DFT results

[PBEsol] diffusion of the interstitial H along the coincidence interface of NiAl(110) with Si-terminated 3C-SiC(111), matched at 10:14 surface cells, rotated by 10.9°, SiC strained by 1.4% and -0.6% (remark: the same calculation in r2SCAN missed its lab check; an idealized interface): defect segregation energy with respect to bulk NiAl (negative = bound) = -0.59 eV
[r2SCAN] diffusion of the pair of substitutional W and a vacancy on Ni sites along the Σ3 (111)[1-10] symmetric tilt grain boundary in CsCl-type NiAl (remark: not checked against measurements): defect segregation energy with respect to bulk NiAl (negative = bound) = -0.60 eV